Computed values

AgGeTaO₅ in C2/c, no. 15, neutral interstitial H atom (Hᵢ), 32-atom supercell, referenced to the pure elements
functional: MACE-MPA-0 (machine-learned potential)
formation energy E_f: -0.2 eV

GaBP₂ in Pmc2₁, no. 26, neutral B-on-Ga antisite (BGa), 32-atom supercell, referenced to the pure elements
functional: GGA-PBEsol
formation energy E_f: 0.4 eV

ZrPdAs in P6₃/mmc, no. 194, neutral Zr vacancy (VZr) (site 2 of 2), 36-atom supercell, referenced to the pure elements
functional: r²SCAN
remark: doubtful
formation energy E_f: 2.7 eV

In₂GaAl₃N₆ in Pm, no. 6, neutral N interstitial (Nᵢ), 24-atom supercell, referenced to the pure elements
functional: PBEsol+D3
remark: doubtful: it includes the strain energy of another functional's geometry
formation energy E_f: 3.1 eV